Simulation summary

Task: estimate the DFT-HSE06 result for a Ca atom occupying an Al lattice site paired with a C atom occupying a N lattice site (CaAl–CN) in wurtzite AlN (charge -1, spin 1/2, about C3v symmetry, nucleus: N with 3 Al at 1.82 to 1.84 Å and 1 Ca at 2.19 Å, 3.59 Å from the atom with the most spin, mean of 3 alike).
Answer: isotropic ¹⁴N hyperfine coupling a 0.45 MHz, axial ¹⁴N hyperfine coupling b (A∥ = a + 2b) 0.31 MHz, quadrupole coupling eQVzz/h of ¹⁴N -1.19 MHz, field-gradient asymmetry η 0.10, net spin on the atom (in its Voronoi cell) 0.004 electrons and net p spin on the atom (in its PAW sphere) 0.002 electrons

Q: What does DFT-PBEsol give for polar o-HfO2 with 6.25% of the cations replaced by Ce ((001)-oriented film at +3% epitaxial strain, biaxial, one Hf30Ce2O64 special quasirandom structure, uniform switching in which polar layers become spacers and vice versa) (remark: not checked against measurements)?
A: The switching barrier is 5.7 meV per formula unit, the energy of the reversed state relative to the start, with the dopants left in place is 0.0 meV per formula unit and the spontaneous polarization (half the charge switched along c) is 39.7 μC/cm².

Q: What does DFT-HSE06 give for a C interstitial paired with a vanadium atom occupying a Si lattice site in 4H-SiC (P63mc, no. 186) (4H polytype, charge 0, spin 1/2, on the quasi-cubic site of Si, about Cs symmetry, nucleus: C with 1 C at 1.34 Å, 2 Si at 1.85 Å and 1 V at 2.04 Å, 2.04 Å from the atom with the most spin)?
A: The principal ¹³C hyperfine value (smallest in size) is -6.65 MHz, the principal ¹³C hyperfine value (middle in size) is -24.7 MHz, the principal ¹³C hyperfine value (largest in size) is -36.0 MHz and the core-polarization part of the isotropic ¹³C hyperfine coupling is -3.07 MHz.

Q: What does optB88-vdW//rev-vdW-DF2 give for the N2H4* → NH2NH* + H* step on the (0001) facet of Ru precovered with 2.9 TMM per nm² (1.02 nm² cell, tmm: trimethylenemethane) (remark: not checked against measurements)?
A: The reaction energy (each species adsorbed separately) is -0.57 eV.

Q: What does B3LYP-D4/C-PCM give for the second intermediate in the aqueous cleavage of the Si-N bond of SiF2-NH in the ring SiF2NH(SiH2NH)3 (a cluster model of silicon nitride) by HF2⁻ (3 further explicit waters, etchant at 1 mol/L, associative path; at this point: adduct)?
A: The Si-N distance (bond to the leaving group) is 1.705 Å.

Q: What does rev-vdW-DF2 give for surface decomposition of CH3C(CH3)CH3* to CH3C(CH2)CH3* + H* on the Al termination of NiAl(100)?
A: The C-H distance in the transition state (breaking bond) is 1.57 Å, the magnitude of the transition state's imaginary frequency (rigid slab) is 1296 cm-1, the net Bader charge on the adsorbate in the transition state is -1.47 e and the zero-point correction to the forward barrier is -0.19 eV.

Task: estimate the rev-vdW-DF2 result for an adsorbed layer of OH on Al-terminated Ni2Al3(10-11) (slab cell with a surface area of 1.21 nm²) (remark: the surface itself rearranges; at best metastable in rev-vdW-DF2).
Answer: work function (14.1 per nm²) 3.17 eV, mean Bader charge per adsorbate (14.1 per nm²) -0.89 e, work function (14.9 per nm²) 3.55 eV, mean Bader charge per adsorbate (14.9 per nm²) -0.89 e, work function (16.5 per nm²) 3.26 eV and mean Bader charge per adsorbate (16.5 per nm²) -0.88 e

Task: estimate the DFT-HSE06 result for a Hf atom occupying an Al lattice site paired with a Hf atom occupying an Al lattice site (HfAl–HfAl) in theta-Al2O3 (lowest-energy structure taken separately for each charge) (remark: the supercell may bias an open shell's anisotropy; not checked against measurements).
Answer: slope of the formation energy with tensile biaxial strain in the (001) plane (charge +1, Fermi level at the valence band top) -379 meV/% and slope of the formation energy with tensile strain under uniaxial stress along [100] (charge +1, Fermi level at the valence band top) -98 meV/%

Q: What does rev-vdW-DF2 give for atomic H coadsorbed with a pre-existing Si adlayer (14.5 atoms nm⁻²) on Si-terminated tetragonal WSi2(112) (slab cell with a surface area of 1.24 nm²) (remark: the surface itself rearranges; the search may have missed a lower arrangement of the layer)?
A: The shortest bond from adsorbate H to surface Si is 1.50 Å.

Q: What does r2SCAN-D4//ωB97X-D3(BJ) give for the gas-phase protolysis Pt(CH3)CpF2 + HF → PtCpF3 + CH4 (remark: the same calculation in ωB97M-V missed its lab check on activation energies)?
A: The activation enthalpy at 298 K (from separated reactants, singlet path) is 187.3 kJ/mol.

Task: estimate the DFT-r2SCAN result for an O atom (bonded to 3 Ga at 1.83 to 1.96 Å) in a-Ga-Zn-O (cation ratio Ga:Zn = 2:1) (quenched structure 7, no defects) (remark: such values missed their lab check; a learned potential made the glass).
Answer: quadrupole coupling C_Q of ¹⁷O 3.95 MHz and field-gradient asymmetry η 0.21

Task: estimate the PBEsol ΔSCF on r2SCAN+rVV10 geometries result for an N atom (bonded to 2 C and Si, and to Ti of the surface) of intact adsorbed SiMe2(NMe2)2 on hydroxylated anatase TiO2(001), with 4.7 terminal OH per nm² (coverage 0.78 per nm²) (remark: not checked against measurements; the real surface's full reconstruction is left out; at best metastable, as a reacted form is lower).
Answer: core-level N 1s binding-energy shift (relative to N bonded to 2 C and Si in gaseous SiMe2(NMe2)2) 0.30 eV

Task: estimate the DFT-PBEsol result for N diffusion along the coincidence interface of W(001) with TiN(001) (commensurate 8:9 interface supercell, rotated 45°, TiN strained -0.2%/-0.2%) (remark: the same calculation in r2SCAN missed its lab check; an idealized interface).
Answer: energy of the interstitial N above the most stable state of N there 0.00 eV

Task: estimate the DFT-r2SCAN result for an O atom (bonded to 3 In and 1 Ga; 3.95 Å from the defect) at interstitial H (charge +1; as a hydroxyl; nearest metals Ga at 2.5 Å, In at 2.6 Å, Ga at 2.6 Å, Ga at 2.7 Å and In at 2.8 Å) in a-In-Ga-O (cation ratio In:Ga = 1:1) (remark: such values missed their lab check; a learned potential made the glass; includes a lasting rearrangement of the glass).
Answer: quadrupole coupling C_Q of ¹⁷O -2.27 MHz and field-gradient asymmetry η 0.82

Task: estimate the r2SCAN+rVV10 result for the reaction Cd* + F* + HNMe2(g) → Cd(NMe2)* + HF(g) at a top Cd atom (originally bonded to 7 F) on CdF2(111) facet (1.50 nm² slab cell) (remark: not checked against measurements; a state may be metastable).
Answer: reaction energy of the ligand's uptake 0.99 eV

Task: estimate the r2SCAN+rVV10 result for the reaction O-H* + AlH3(NMe3) → O-AlH2(NMe3)* + H2 (first ligand exchange) on α-cristobalite SiO2(101) with 4.9 single silanols per nm² (1.63 nm² cell).
Answer: change in the cell's outward dipole (after the step, with any gaseous product gone, from the surface before the step) 0.58 e Å

Q: What does rev-vdW-DF2//r2SCAN+rVV10 give for the ligand transfer F* + BBr3 → Br* + BFBr2, which hands Br to a top Ga atom (originally bonded to 5 F) on GaF3(01-12) surface at its five-coordinated site (2.01 nm² slab cell) (remark: not checked against measurements)?
A: The adsorption energy before reaction (negative if bound) is -1.00 eV, the reaction energy (from the separated reactants to the separated products) is -0.86 eV, the reaction energy (from the separated reactants to the adsorbed products, before desorption) is -0.99 eV and the desorption energy of the gaseous product is 0.14 eV.

Task: estimate the HSE06+D3(BJ) result for a regular Hf-O bond near the interface of amorphous HfO2 on monolayer WSe2 (2.4 Å into the amorphous HfO2 from interface 1, total charge 0, reaction: Hf-O + HF → Hf-F + H-O) (remark: one path at one site in one model; not checked against measurements).
Answer: forward barrier 1.05 eV, reverse barrier 1.26 eV and reaction energy (final less initial state) -0.21 eV

Task: estimate the r2SCAN+rVV10 result for a Ni atom occupying a Sb lattice site (NiSb) in rhombohedral Sb2Te3.
Answer: Bader charge of the Ni atom (defect charge -1) 0.45 e and Bader charge of the Ni atom (defect charge -3) -0.04 e

Q: What does TASK give for a regular Ge-Ge bond with 2 added H in the interfacial region of nitrided GeO2 on Ge(001) (at a depth of 1.1 Å in the Ge from interface 2) (remark: one site in one model; a metastable level in HSE06; the passivant doesn't stay bonded at the defect; its depth differs with its charge; the same calculation in HSE06 missed its lab check)?
A: The transition level above valence band of Ge (+2/+1) is 0.16 eV.

Task: estimate the HSE06-D3(BJ) on r2SCAN+rVV10 geometries result for one F atom on free-standing monolayer 1H-MoS2 with two S vacancies, one in each face and as close as they can be (remark: r2SCAN+rVV10 missed the one such barrier measured; bonds of the sheet break open; partly strain, at r2SCAN+rVV10's lattice constant).
Answer: energy relative to the free atom (at the transition state for passing through) -2.87 eV, energy relative to ½ F2 (at the transition state for passing through) -2.11 eV and energy relative to an adatom on the pristine sheet (at the transition state for passing through) -1.74 eV

Task: estimate the PBEsol ΔSCF on HSE06 geometries result for an added N atom (bonded to 1 H at 1.02 Å, 1 Zn at 1.96 Å and 2 Hf at 2.12 to 2.19 Å; at the interface) at an O vacancy with added NH (charge 0; 0.1 Å into the amorphous In3GaZn2O8 from the interface) in a stack of all-amorphous HfO2-on-In3GaZn2O8 stack (remark: atoms' shifts narrowly missed their lab check; one small model of the interface; a lower structure may be missing).
Answer: core-level N 1s binding energy (on a scale that puts the mean O 1s line of the amorphous HfO2 at 531 eV, calibrated to one measured line of each element) 397.36 eV

Task: estimate the HISS result for an As dangling bond (backed by two Ga and one As) with added OH near the interface of Al2O3 on As-terminated GaAs(001) (1.2 Å into the GaAs from interface 2, the lower As-terminated (001) face of GaAs against Al2O3) (remark: one site in one model; shallow levels aren't counted; a lower structure may be missing; the passivant also bonds to other atoms; the passivant doesn't stay bonded at the defect; the defect moves or rebonds away from this site; its depth differs with its charge).
Answer: stable charge with the Fermi level at the VBM of GaAs 0.00 e and stable charge with the Fermi level at the CBM of GaAs -2 e

Task: estimate the optB86b-vdW on r2SCAN geometries result for vacancy-mediated Ir diffusion in TiSi2 (Fddd, no. 70) (substitutional on the Ti site, paired with V_Ti, lattice parameters a < b < c) (remark: the same calculation in r2SCAN missed its lab check; an upper bound).
Answer: activation energy of diffusion at a fixed vacancy concentration 3.49 eV